Calculations on Pd2Ni3PtSi4 [Amm2] with r²SCAN yield an average distance between Pt and its 13 nearest neighbours of 2.713 Å.